Computed values

PBEsol predicts that a single Mo adatom on Rh(111) with both in-plane lattice constants reduced by 3% has a nearest Rh neighbor distance at the minimum-energy binding site of 2.29 Å, a Δz from the clean surface's topmost atom, at the most stable binding site of 1.77 Å, a net atomic charge from Bader analysis at the most stable site of 0.71 e, a magnitude of the Hirshfeld atomic spin population N↑ − N↓ of the adatom at the minimum-energy site of 0.00 μ_B and a hcp-hollow energy minus fcc-hollow energy of -0.100 eV.